Computed values

| formula | symmetry | system | method | remark | result |
|---|---|---|---|---|---|
| MoSi2 | I4/mmm, tetragonal | (001) cleavage with V replacing Mo atoms at the fracture plane, C11b structure, 2.44 V per nm² or 1 per 4 primitive cells of the plane, charge-neutral cell, cleaved between atomic planes 1.33 Å apart, Si-terminated on both sides | r2SCAN | - | cohesive stress at a rigid separation of 0.25 Å 26.6 GPa; cohesive stress at a rigid separation of 0.45 Å 33.6 GPa; cohesive stress at a rigid separation of 0.58 Å 34.5 GPa; cohesive stress at a rigid separation of 0.65 Å 34.3 GPa; cohesive stress at a rigid separation of 0.9 Å 31.1 GPa; cohesive stress at a rigid separation of 1.4 Å 19.0 GPa |
| 3C-SiC | F-43m | Co on Si's site, neutral, 1 unpaired electron, 1e20 defects/cm³ | r2SCAN + T-matrix and Boltzmann transport | this method missed its lab check; leaves out scattering by the defect's spin or reorientation; rough, as its spin state depends on the k-points; rough, as a distortion around the defect is nearly unstable | phonon thermal conductivity degradation (T = 300 K) 83 %; increase in inverse thermal conductivity at 300 K 9.4 m K/kW |